Simulation summary

1. aqueous Al-N scission with HCl as the etching species (Al(NH2)2(NH3)-NHAl(NH2)2(NH3) cluster for AlN), explicit solvation by 3 extra waters, 1 molar etchant in preassociated form, direct channel, not via an adduct: LC-ωPBE-D3(BJ)/SMD//B3LYP-D4 (remark: this method missed its lab check; includes the metal's uptake of water; the metal may hold too few waters; forms with a further bridge, which can be much lower, were left out) free energy of the pre-reaction complex with respect to the isolated reactants at 25 °C -324.2 kJ/mol, ΔG‡ relative to separated reactants (Al-Cl forming, Al-N breaking, 25 °C) -218.7 kJ/mol, ΔG of the product complex vs. separated reactants (25 °C) -277.9 kJ/mol
2. breaking of the Ge-O bond in a cluster model of GeO2, Ge(OH)3-OGe(OH)3, on reaction with OH⁻ in the aqueous phase, no further explicit waters, etchant at 1 mol/L, associative path: r2SCAN-D4/SMD//B3LYP-D4 (remark: this method missed its lab check; with so few waters the separated reactants lie too high, so the etchant seems too reactive) free energy of the pre-reaction complex with respect to the isolated reactants at 25 °C -74.6 kJ/mol, Gibbs free energy of the first transition state (Ge-O bond formation and H transfer) relative to the separated reactants at 25 °C -61.8 kJ/mol, Gibbs free energy of the intermediate (adduct) relative to the separated reactants at 25 °C -92.0 kJ/mol, Gibbs free energy change ΔG on going from the separated reactants to the second TS (Ge–O scission) at 25 °C -59.4 kJ/mol, ΔG of the product complex vs. separated reactants (25 °C) -69.9 kJ/mol
3. Si–O bond cleavage in SiF3-OTi(OH)3 (titanium silicate cluster model) by HF with H3O⁺ in aqueous solution, associative mechanism, 3 additional explicit waters, preformed etchant complex at 1 mol/L: ωB97M-V/C-PCM//B3LYP-D4 (remark: this method missed its lab check; includes the metal's uptake of water; the metal may hold too few waters; forms with a further bridge, which can be much lower, were left out) free energy of the pre-reaction complex with respect to the isolated reactants at 25 °C -2.1 kJ/mol, Gibbs free energy of the first transition state (Si-F bond formation and 2 H transfers) relative to the separated reactants at 25 °C 3.3 kJ/mol, G(first intermediate, adduct) − G(separated reactants) at 25 °C -25.7 kJ/mol, ΔG of TS2 vs. separated reactants (Si–O formation, 25 °C) -12.3 kJ/mol, ΔG(IM2) relative to isolated reactants (adduct, T = 25 °C) -32.4 kJ/mol, Gibbs free energy of TS3 (Si-O bond cleavage and H transfer) relative to the separated reactants at 25 °C 5.3 kJ/mol
4. aqueous cleavage of the Si-O bond of Si(OH)3-OH by water (helped by acetic acid), associative pathway, 3 additional explicit waters, etchant concentration 1 mol/L: ωB97M-V/SMD//B3LYP-D4 (remark: this method missed its lab check) free energy of the pre-reaction complex with respect to the isolated reactants at 25 °C 12.1 kJ/mol, Gibbs free energy of the first transition state (Si-O bond formation and 2 H transfers) relative to the separated reactants at 25 °C 72.9 kJ/mol, Gibbs free energy of the intermediate (adduct) relative to the separated reactants at 25 °C 51.2 kJ/mol, Gibbs free energy change ΔG on going from the separated reactants to the second TS (Si–O scission) at 25 °C 51.7 kJ/mol, ΔG of the product complex vs. separated reactants (25 °C) 13.1 kJ/mol
5. aqueous cleavage of the Si-Si bond of SiH(OSiH3)(SiH3)-SiH3 (a cluster model of silicon's native oxide) by OH⁻ with N(CH3)4⁺, associative mechanism, 3 additional explicit waters, preformed etchant complex at 1 mol/L: LC-ωPBE-D3(BJ)/SMD//B3LYP-D4 (remark: this method missed its lab check) free energy of the pre-reaction complex with respect to the isolated reactants at 25 °C 23.3 kJ/mol, G(first intermediate, adduct) − G(separated reactants) at 25 °C 3.5 kJ/mol, free energy of the Si–Si cleavage transition state TS2 at 25 °C relative to the reactants at infinite separation 24.5 kJ/mol, second-intermediate free energy referenced to the free reactants (bond broken, entering group bonded to the centre, 25 °C) 9.8 kJ/mol, ΔG of the product complex vs. separated reactants (25 °C) -98.1 kJ/mol
6. H3PO4 attack on cluster-modeled low-k organosilicate (Si(OH)F2-CH3) in water with Si-C bond rupture, associative pathway, 3 additional explicit waters, etchant concentration 1 mol/L: PBE0-D3(BJ)/SMD//B3LYP-D4 (remark: this method missed its lab check) free energy of the pre-reaction complex with respect to the isolated reactants at 25 °C 13.6 kJ/mol, Gibbs energy of activation Δ‡G for TS1 measured from the isolated reactants (formation of the Si-O bond, 25 °C) 45.6 kJ/mol, Gibbs free energy of the intermediate (adduct) relative to the separated reactants at 25 °C 38.0 kJ/mol, Gibbs free energy of TS2 (Si–C bond cleavage with 2 H transfers) relative to the separated reactants at 25 °C 159.8 kJ/mol, ΔG of the product complex vs. separated reactants (25 °C) -46.6 kJ/mol
7. Ge(GeH3)3-H + H2O2 + HCl in water, oxidation at the Ge-H bond (cluster model of germanium), one-step oxidation mechanism, with 3 additional explicit waters, etchant as a preformed complex at 1 M: ωB97M-V/C-PCM//B3LYP-D4 (remark: this method missed its lab check) free energy of the pre-reaction complex with respect to the isolated reactants at 25 °C 64.1 kJ/mol, free-energy barrier from the separated reactants for formation of the Ge–O and H–O bonds with cleavage of the Ge–H and O–O bonds at 25 °C 136.9 kJ/mol, ΔG of the product complex vs. separated reactants (25 °C) -337.3 kJ/mol
8. cleavage of the Si-C bond in SiF3-C6H5 by aqueous HF, a cluster model for as-deposited and plasma-treated low-k dielectrics, associative pathway, 3 additional explicit waters, etchant concentration 1 mol/L: r2SCAN-D4/SMD//B3LYP-D4 (remark: this method missed its lab check) free energy of the pre-reaction complex with respect to the isolated reactants at 25 °C 20.0 kJ/mol, Gibbs free energy of the first transition state (Si-F bond formation and H transfer) relative to the separated reactants at 25 °C 28.6 kJ/mol, Gibbs free energy of the intermediate (adduct) relative to the separated reactants at 25 °C 6.5 kJ/mol, Gibbs free energy of TS2 (Si–C bond cleavage with 2 H transfers) relative to the separated reactants at 25 °C 93.3 kJ/mol, ΔG of the product complex vs. separated reactants (25 °C) -93.9 kJ/mol
9. aqueous Al-O scission with H3PO4 as the etching species (Al(OH)2(H2O)-OAl(OH)2(H2O) cluster for Al2O3), pathway with the entering group first bound to the metal, at 1 M etchant with 3 more explicit waters: ωB97M-V/C-PCM//B3LYP-D4 (remark: this method missed its lab check; includes the metal's uptake of water; the metal may hold too few waters; forms with a further bridge, which can be much lower, were left out) free energy of the pre-reaction complex with respect to the isolated reactants at 25 °C -61.9 kJ/mol, Gibbs energy of activation Δ‡G for TS1 measured from the isolated reactants (formation of the Al-O bond, 25 °C) -39.1 kJ/mol, Gibbs free energy of the intermediate (bond intact, new non-water ligand on the metal) relative to the separated reactants at 25 °C -84.6 kJ/mol, Gibbs free energy change ΔG on going from the separated reactants to the second TS (Al–O scission) at 25 °C -28.6 kJ/mol, ΔG of the product complex vs. separated reactants (25 °C) -72.5 kJ/mol
10. breaking of the In-P bond in a cluster model of InP, In(OH)2(H2O)-PH2, on reaction with OH⁻ in the aqueous phase, 6 extra explicit H2O, [etchant] = 1 M, hydrolysis pathway: PBE0-D3(BJ)/SMD//B3LYP-D4 (remark: this method missed its lab check; includes the metal's uptake of water; the metal may hold too few waters) free energy of the pre-reaction complex with respect to the isolated reactants at 25 °C -51.4 kJ/mol, ΔG(TS1) relative to the separated reactants, In-P bond breaking, 25 °C 56.5 kJ/mol, Int free energy relative to the separate reactants at 25 °C (bond broken, no new non-water group on the metal) 49.9 kJ/mol, ΔG of TS2 vs. separated reactants (H transfer, 25 °C) 51.1 kJ/mol, ΔG of the product complex vs. separated reactants (25 °C) -8.8 kJ/mol
11. aqueous cleavage of the Si-O bond of Si(C(CH3)3)(OH)2-OSiH3 (a cluster model of a low-k film or a silane's monolayer) by water (helped by H3PO4), associative pathway, 3 additional explicit waters, etchant concentration 1 mol/L: PBE0-D3(BJ)/SMD//B3LYP-D4 (remark: this method missed its lab check) free energy of the pre-reaction complex with respect to the isolated reactants at 25 °C 4.5 kJ/mol, Gibbs free energy of the intermediate (adduct) relative to the separated reactants at 25 °C 118.4 kJ/mol, ΔG of the product complex vs. separated reactants (25 °C) 27.5 kJ/mol
12. aqueous reaction Si(NH2)3-NH2 + OH⁻ (Si–N scission, SiN_x cluster model), associative pathway, 2 additional explicit waters, etchant concentration 1 mol/L: LC-ωPBE-D3(BJ)/SMD//B3LYP-D4 (remark: this method missed its lab check) free energy of the pre-reaction complex with respect to the isolated reactants at 25 °C 27.8 kJ/mol, Gibbs free energy of the first transition state (Si-O bond formation and H transfer) relative to the separated reactants at 25 °C 79.0 kJ/mol, G(first intermediate, adduct) − G(separated reactants) at 25 °C 46.2 kJ/mol, ΔG(IM2) relative to isolated reactants (adduct, T = 25 °C) 29.5 kJ/mol, ΔG(separated reactants → Si-N cleavage TS3) at 25 °C 38.6 kJ/mol, ΔG of the product complex vs. separated reactants (25 °C) -24.5 kJ/mol